Computed values

With rMGGAC, we obtain for CaSO4 (space group Pmn21) a calculated E_gap of 7.47 eV.

Calculations on rhombohedral Sc2MoAl3 (space group R-3m, no. 166) with PET-OMAD-S (machine-learned potential) yield a c44 of 55.94 GPa, a ν_VRH of 0.273, a longitudinal wave velocity of the polycrystalline aggregate of 6.302 km s⁻¹, a polycrystalline transverse sound velocity of 3.523 km s⁻¹ and a Θ_D (elastic) of 447.6 K.